DFT results

crystal, symmetry, system, method, result
sulvanite-type TaCu3Te4, -, "temperature: 900, bands: hse06, carriers: electrons, doping: 19", "AMSET without the carriers' screening of phonons (r²SCAN's bands fitted to HSE06's, with spin-orbit coupling)", "μe (AMSET, 900 K) 30 cm² V⁻¹ s⁻¹; electron drift mobility along the second-best axis at T = 900 K from AMSET 30 cm² V⁻¹ s⁻¹; relative contribution of polar optical phonons to electron scattering in the pure crystal at 900 K 74 %; electron POP scattering rate at 900 K (undoped crystal) 30.5 per ps; μe (n = 10¹⁹ cm⁻³, 900 K, AMSET) 19 cm² V⁻¹ s⁻¹; AMSET n-type conductivity at 900 K for n = 10¹⁹ cm⁻³ 31 S/cm"
TaAu3Te4, "P-43m, No. 215", "temperature: 900, bands: hse06, carriers: electrons, doping: 19", "AMSET without the carriers' screening of phonons (r²SCAN's bands fitted to HSE06's, with spin-orbit coupling)", "μe (AMSET, 900 K) 4 cm² V⁻¹ s⁻¹; electron drift mobility along the second-best axis at T = 900 K from AMSET 4 cm² V⁻¹ s⁻¹; relative contribution of polar optical phonons to electron scattering in the pure crystal at 900 K 86 %; electron POP scattering rate at 900 K (undoped crystal) 120.3 per ps; μe (n = 10¹⁹ cm⁻³, 900 K, AMSET) 3 cm² V⁻¹ s⁻¹; AMSET n-type conductivity at 900 K for n = 10¹⁹ cm⁻³ 4 S/cm"
B-V2O5, C2/c, "temperature: 900, bands: hse06, carriers: electrons, doping: 19", "AMSET without the carriers' screening of phonons (r²SCAN's bands fitted to HSE06's, with spin-orbit coupling)", "μe (AMSET, 900 K) 3 cm² V⁻¹ s⁻¹; electron drift mobility along the second-best axis at T = 900 K from AMSET 2 cm² V⁻¹ s⁻¹; relative contribution of polar optical phonons to electron scattering in the pure crystal at 900 K 99 %; electron POP scattering rate at 900 K (undoped crystal) 415.5 per ps; μe (n = 10¹⁹ cm⁻³, 900 K, AMSET) 3 cm² V⁻¹ s⁻¹; AMSET n-type conductivity at 900 K for n = 10¹⁹ cm⁻³ 4 S/cm"
TiCu3NaSe4, "Cm, No. 8", -, "AMSET without the carriers' screening of phonons (r²SCAN's bands fitted to HSE06's, with spin-orbit coupling)", "μe (AMSET, 900 K) 1 cm² V⁻¹ s⁻¹; peak n-type thermoelectric power factor S²σ at 900 K from AMSET 2.7 μW/(cm K²); n-type Seebeck coefficient S (10¹⁹ cm⁻³, 900 K, AMSET) -561 uV/K; zT_max (n-type, 900 K, assumed κ_lat) 0.23; electron drift mobility along the second-best axis at T = 900 K from AMSET 1 cm² V⁻¹ s⁻¹; electron POP scattering rate at 900 K (undoped crystal) 460.4 per ps"